Simulation summary

| formula | space group | system | functional | remark | result |
|---|---|---|---|---|---|
| AuTe₂I | Pmma | biaxial ε_∥ = -1.2%, (001) plane | r2SCAN | doubtful | N(E) within ~0.2 eV of E_F 0.087 states/eV per atom |
| TiW₂NbSi₄ | Pmm2 | +2% strain along the [010] axis, no transverse cell relaxation | rev-vdW-DF2 | - | N(E) within ~0.2 eV of E_F 0.495 states/eV per atom; strain energy 5.370 meV/atom; uniaxial stress σ (positive in tension) 5.895 GPa |
| TaAg | P4/nmm | +4.5% shear, axes [110] and [001] | SCAN | - | N(E) within ~0.2 eV of E_F 0.726 states/eV per atom; average v_F 4.404 10⁵ m/s; strain energy 9.030 meV/atom; shearing stress 3.597 GPa |
| GaAl2 | P-3m1 | +2.4% biaxial strain in the (0001) plane | r2SCAN | - | N(E) within ~0.2 eV of E_F 0.348 states/eV per atom; average v_F 14.52 10⁵ m/s |